Simulation summary

We ran RPBE//rev-vdW-DF2 on the bond-breaking step that turns adsorbed CHCHCC into adsorbed CCHCC plus hydrogen adatom on Al/Ru-terminated RuAl(110) (remark: not checked against measurements) and found that its reaction energy E_rxn, non-interacting separate adsorbates is 0.14 eV.
We ran hybrid DFT (HSE06) on Ni on Sn's site in rutile SnO2 (P42/mnm) (net spin 0 μB at charge 0 and 1 μB at charge -1, in a metastable form at charge -1) (remark: from an extrapolated curve; such barriers missed their lab check, and real ones can be far lower) and found that its height of the crossing point above the initial-state minimum in the configuration coordinate diagram, electron capture at q = 0 is 0.10 eV.
When a single arsenic vacancy near the interface of fully strained In0.5Al0.5As on (001)-oriented In0.5Ga0.5As (z = 2.2 Å into In0.5Al0.5As, with z = 0 at interface 1, site surrounded by 2 Al and 2 In nearest neighbours) is calculated with TASK (remark: one site in one model; the same calculation in HSE06 missed its lab check), the energy of the +1/-1 transition level relative to the valence-band edge of In0.5Ga0.5As is 0.67 eV.
We ran LC-ωPBE on a Si dangling bond (backed by one Ge, one O and one Si) near the interface of HfO2/SiO2 on Si0.5Ge0.5(001) strained to Si (0.7 Å into the Si0.5Ge0.5 from interface 1, the upper (001) face of Si0.5Ge0.5 against SiO2, total charge 0, reaction: among the atoms of Si• + H2S, a step that breaks Ge-Si, Hf-S and S-H and forms Si-H and Si-S) (remark: one path at one site in one model; a more direct path may be much lower; not checked against measurements) and found that its E_a (forward) is 2.04 eV and its reverse reaction barrier is 1.68 eV.
We ran harmonic transition-state theory on rev-vdW-DF2 on the reaction MoH2Cp2* → MoHCp2* + H* on Mo(110) precovered with 6.8 O per nm² (1.75 nm² of surface per periodic cell) (remark: this method missed its lab check on clean surfaces' barriers; may be too fast, as any rise to the separated fragments isn't counted) and found that its log10 of the reactive sticking coefficient at 300 °C, neglecting site blocking by the layer is 0.0.
We ran LAK with a full core hole on r²SCAN geometries on an O atom (neighbours Ga at 1.76 Å (which has 4 O), Ga at 1.77 Å (4 O); 3.58 Å from the defect) at an O vacancy (charge +2; the missing O was bonded to 3 Ga and 1 Zn; nearest metals Ga at 2.4 Å, Ga at 2.4 Å, Ga at 2.5 Å, Zn at 2.7 Å and Zn at 3.0 Å) in amorphous gallium zinc oxide with an atomic Ga:Zn ratio of 2:1 (remark: such values missed their lab check; a learned potential made the glass; includes a lasting rearrangement of the glass) and found that its O K-edge absorption onset shift relative to the same atom without the defect is -1.39 eV and its ΔE_centroid (O K-edge XAS, relative to the same atom without the defect) is -0.39 eV.
We ran binary-encounter-Bethe (BEB) theory on G0W0 levels//ωB97X-D3(BJ) on gaseous IrFCl2 (name: dichlorofluoroiridium) (remark: not checked against measurements) and found that its total electron ionization cross section at 10 eV is 0.00272 Å², its total electron ionization cross section at 12 eV is 0.414 Å², its total electron ionization cross section at 15 eV is 1.80 Å², its total electron ionization cross section at 20 eV is 4.87 Å², its total electron ionization cross section at 30 eV is 9.08 Å² and its total electron ionization cross section at 50 eV is 12.6 Å².
When an In atom (bonded to 5 O at 2.04 to 2.27 Å) in amorphous In-Ga-Zn-O (In:Ga:Zn = 3:2:1) (pristine, quenched model 7) is calculated with DFT (r2SCAN) (remark: such values missed their lab check, which had only other elements; a learned potential made the glass), the quadrupole coupling constant C_Q of ¹¹⁵In is -250 MHz and the electric field gradient asymmetry parameter is 0.47.